Computed values

[DFT (r2SCAN)] Mg2Sc2MoWO8 (C2/m), +1.5% uniaxial strain along [010] (remark: not the ground state): magnetization M = 0.00 μB per atom
[MS-PBEl] SrFe2S4 (I4/m): magnetization M = 0.00 μB per atom
[r2SCANh] La6IrO12 (R-3): magnetization M = 0.16 μB per atom
[r2SCAN+rVV10] FeB (iron monoboride) (Cmcm), +4.5% shear strain between [100] and [001]: magnetization M = 0.95 μB per atom [experimental value: unstrained FeB (Pnma): saturation moment per atom = 0.56 μB (extrapolated to 0 K)]
[MS-B86bl] Fe2IrAu (C2/m): magnetization M = 1.73 μB per atom
[DFT-PBEsol] PdMn7 (Fm-3m), -3% biaxial strain in the (001) plane (remark: doubtful: the cells may be in different spin or electronic states, so their differences needn't come from the stated change): magnetization M = 0.19 μB per atom
[WC] V5Cr (P4/mmm), on the lattice of Ta5Cr (remark: doubtful): magnetization M = 0.26 μB per atom
[vdW-DF2] Pt2RhCu3 (P4/mmm): magnetization M = 0.14 μB per atom